DFT results

* clean c-TaN(100) with a distorted structure, surface Ta atom (bonded to 5 N, and to C of the adsorbate; 0.6 Å below the adsorbate-free surface's top heavy atom; one of 2 alike) beside intact adsorbed thiophene, surface concentration Γ = 0.65 nm⁻²: RPBE ΔSCF on r2SCAN+rVV10 geometries (remark: its lab check passed, but had no case like this; the thin slab distorts; the surface is metastable, as it has a lower form; the slab is probably too thin, so it may be 0.4 eV off; its calibration, in a metal, may not carry over) Ta 4f7/2 BE (vs. EF, one-point calibration to experiment) 23.71 eV